Calculated properties

Crystal, Space group, System, Theory, Enthalpy of formation [eV per atom], observed
Zr2Ag9As5, P21/m, no spin, r²SCAN+rVV10, -0.30, -
ZrMnOs, Imma, -, r2SCAN meta-GGA, -0.41, -
manganese iridium boride (MnIr2B), P-6m2, -, r2SCAN meta-GGA, -0.32, -
tungsten nitride (W5N6), P63/mcm, -, r2SCAN meta-GGA, -0.35, -
yttrium iron carbide (Y3FeC4), Immm, -, r2SCAN meta-GGA, -0.29, -
gadolinium oxide (Gd3O4), P-3m1, -, r2SCAN meta-GGA, -3.51, -
barium cobalt indium oxide (BaCoInO4), P21/c, -, r²SCAN+U, -1.97, -
scandium manganese boride (Sc2MnB2), P4/mbm, -, r2SCAN meta-GGA, -0.45, -
magnesium scandium selenide (Mg2Sc2Se5), P-1, -, r²SCAN+rVV10, -1.74, -
ZnScO2, Immm, -, r2SCAN meta-GGA, -2.58, -
La3LuO6, P21/c, -, r2SCAN meta-GGA, -3.67, -
Ni2B, P6222, -, r2SCAN meta-GGA, -0.26, "Ni2B (tetragonal, I4/mcm): formation enthalpy = -63.8 kJ/mol, or -0.22 eV/atom (298 K)"
Mn4Ni3Cu8Au, P4mm, -, r2SCAN meta-GGA, -0.09, -
lanthanum nickel manganese oxide (La4NiMn3O12), R-3, -, r²SCANh, -2.95, -
bismuth ruthenium oxide (BiRu2O5), P4/mmm, -, r²SCAN+rVV10, -0.93, -
magnesium gallium carbide (MgGa2C2), P21/m, -, r2SCAN meta-GGA, -0.03, -
Sc2GeSe5, P21/c, -, r²SCAN+rVV10, -1.28, -
zirconium tungsten oxide (ZrW2O7), P21/c, -, r²SCAN+rVV10, -2.67, -
Be6C2O3, R-3c, -, r2SCAN meta-GGA, -0.89, -
ordered Hg0.6Cd0.4Te, P63mc, -, r²SCAN+rVV10, -0.30, -
LiAlHO, P2/m, -, r²SCAN+rVV10, -1.57, -
InVO4, P21/c, -, r2SCAN meta-GGA, -2.23, -
hafnium iron arsenide (HfFe3As4), Pm, -, r2SCAN meta-GGA, -0.28, -
BiGaTiS5, P-1, -, r²SCAN+rVV10, -0.88, -
SnBiGeO5, P1, -, r²SCAN+rVV10, -1.67, -
MnRhZrO5, P21/c, -, r²SCAN+U, -2.35, -
strontium magnesium sulfide (Sr2Mg3S5), C2/m, -, r2SCAN meta-GGA, -1.92, -
Li4Mn3Cr(PO4)4, Pm, -, HSE06 hybrid DFT, -2.38, -
titanium ruthenium gallium germanide (Ti3RuGa2Ge3), P-421m, -, r2SCAN meta-GGA, -0.29, -
ScHf2N, C2221, -, r2SCAN meta-GGA, -0.99, -
copper molybdenum oxide (Cu5MoO4), P-1, -, r2SCAN meta-GGA, -0.83, -
Mn3Te4, C2/m, -, r2SCAN meta-GGA, -0.47, -